* SrMn2(PO4)2 (space group R-3): r²SCAN+U nearest-neighbour P–O distance 1.51 Å, nearest-neighbour Mn–O distance 2.13 Å, nearest-neighbour Sr–O distance 2.84 Å